We ran HSE06 on V_{Tb} in xenotime terbium phosphate (remark: 4f levels left out) and found that its transition level above valence band (-2/-3) is 1.74 eV and its transition level below conduction band (-2/-3) is 6.14 eV.
We ran DD-RSH-CAM on Al on Ti's site in Bi6Ti3TeO18 (space group P1) (site 1a at 0.19 0.05 0.42) (remark: further charges may be stable) and found that its transition level above valence band (+1/-1) is 1.26 eV and its transition level below conduction band (+1/-1) is 3.15 eV.
We ran HSE06 on Sb on Si's site next to Te on Si's site in diamond cubic Si (space group Fd-3m) and found that its binding energy (positive if they attract) (Fermi level at the valence band's top) is -1.03 eV, its binding energy (positive if they attract) (Fermi level at mid-gap) is -0.22 eV, its binding energy (positive if they attract) (Fermi level at the conduction band's bottom) is 0.47 eV and its binding energy (positive if they attract) (between neutral defects) is 0.47 eV.
We ran r²SCAN on a random solid solution of PbxTi1−xO2 (x = 0.738) (space group P42/mnm) and found that its volume is 13 Å³/atom.
When Sr6YGaB6O18 (3-2-12) (space group R-3) (O-terminated, with O and 2 O beneath, from the bulk band edges) is calculated with HSE06, the ionization energy is 7.1 eV.
We ran r2SCAN with HSE06 band edges on N on O's site in breyite (CaSiO3) (space group P-1) (site 2i at 0.45 0.69 0.86) and found that its transition level above valence band (+2/+1) is 0.78 eV, its transition level below conduction band (+2/+1) is 5.81 eV, its transition level above valence band (+1/0) is 1.32 eV, its transition level below conduction band (+1/0) is 5.27 eV, its transition level above valence band (0/-1) is 2.53 eV and its transition level below conduction band (0/-1) is 4.07 eV.
When H_{i} in HfMgN2 (space group I41/amd) (under the most favorable growth conditions for the defect) is calculated with r2SCAN with HSE06 band edges, the formation energy with Fermi level in mid gap is 0.94 eV.
When a Be_{In}-Zn_{In} pair in zinc-blende indium phosphide is calculated with HSE06 (remark: the host may rearrange around Be_In–Zn_In(0); shallow levels aren't counted), the highest stable charge is 0 e.
We ran DD-RSH-CAM on V_{Ag} in CdCuAgSiS4 (space group I-4) and found that its transition level above valence band (0/-1) is 0.15 eV and its transition level below conduction band (0/-1) is 2.57 eV.
When nickel disilicide (001) (space group Cmce) (terminated by a half-occupied layer of Si, with Si beneath) is calculated with r²SCAN, the work function is 4.8 eV. In the lab, NiSi2 (Fm-3m) shows a work function of 5.03 eV.
When the (101) surface of YNi2Si2 (space group I4/mmm) (ending in Y over Ni) is calculated with r²SCAN, the work function is 2.4 eV.
When a vanadium-for-Mg substitution in Mg3SeS2 (space group Immm) (site multiplicity 4, Wyckoff letter i, coordinates 0, 0, 0.33) is calculated with r2SCAN with HSE06 band edges, the unpaired electrons (charge +2) is 1, the unpaired electrons (charge +1) is 2 and the unpaired electrons (charge 0) is 3.
When neutral V_{Sn} in SnPtCa (space group Pnma) (Sn-rich) is calculated with r²SCAN, the unrelaxed formation energy is 2.70 eV and the change of net moment is 0.0 μB.
We ran r²SCAN on neutral V_{Mn} in Au3Pd7Mn2 (space group Fmmm) (Mn-rich) and found that its formation energy is 2.5 eV.
We ran r2SCAN+rVV10 on MoSnO2 (space group C2/m) and found that its sizes of spin moments (with spin-orbit coupling, Mo) is 1.50 μB.
We ran r2SCAN with HSE06 band edges on Fe_{i} in zirconia (space group P42/nmc) (remark: further charges may be stable) and found that its transition level above valence band (+4/+3) is 2.13 eV, its transition level below conduction band (+4/+3) is 3.58 eV, its transition level above valence band (+3/+2) is 2.61 eV, its transition level below conduction band (+3/+2) is 3.10 eV, its transition level above valence band (+2/+1) is 2.98 eV and its transition level below conduction band (+2/+1) is 2.73 eV.